Computed values

La$_2$MoO$_6$ (P2$_1$/c), vanadium at the molybdenum position, 1-in-4 replacement | DFT (PBEsol) | total magnetization of the cell: 1 Bohr magnetons | maximum spin magnetic moment on a single atom: 0.239 Bohr magnetons
Mg$_2$La$_8$In(001) slab (C2/m), t$_{film}$ = 15.2 Å | HSE06 hybrid DFT (remark: doubtful: it includes the strain energy of another functional's geometry) | specific surface energy: 0.9 J/m2
V5S8 (C2/m), Ni substituting for V (site 1 of 3), 1 in 10 | HSE06 hybrid DFT (remark: doubtful: it includes the strain energy of another functional's geometry) | substitution energy: 2.2 eV
Cs$_2$K$_2$Mg$_4$SbAs$_3$ (I4mm) | DFT (PBEsol) | m$_e$*: 0.15 mₑ
Al2SiS (I-42d), (110) surface, 11.7 Å film | DFT (PBEsol) | ionization potential (IP): 5.2 eV
SrCa$_2$Pt$_9$ (R$\bar{3}$m), $\mathrm{Zr_{Sr}}$, 1-in-4 replacement | r2SCAN meta-GGA | DOS within ~0.4 eV of E$_F$: 0.573 states/eV per atom
Ca$_2$YCu$_4$Ge$_4$ (C2/m), $\mathrm{Sr_{Ca}}$, 1-in-6 replacement | HSE06 hybrid DFT | DOS within ~0.4 eV of E$_F$: 0.340 states/eV per atom
ilmenite-type ZnGeO3 (R-3), Fe substituting for Ge, 1 in 8 | r2SCAN meta-GGA | unit-cell edge length a: 4.972 Å | length of lattice vector c: 13.83 Å | mean distance between the dopant and its 6 nearest neighbours: 1.940 Å | per-atom volume change ΔV/V$_0$: 0.094 %
Ag$_3$AuIn$_8$ (Ibam) | HSE06 hybrid DFT | atomic volume: 23 A^3/atom
Au$_{16}$Al$_7$Ge (P4/mmm), far configuration | HSE06 hybrid DFT (remark: doubtful: it includes the strain energy of another functional's geometry) | pair association energy (negative favors association): 0.005 eV
Hg$_5$S$_3$Se$_2$ (C2) | TM (remark: doubtful: it includes the strain energy of another functional's geometry) | enthalpy of formation: -0.1 eV/atom
AgInSe$_2$ (R$\bar{3}$m), $\mathrm{Ni_{Ag}}$, 1-in-7 replacement | r2SCAN meta-GGA (remark: doubtful: the moment doesn't fit the electron count, so bands are partly filled on this k-mesh) | calculated E$_{LUMO}$ − E$_{HOMO}$: 0.000 eV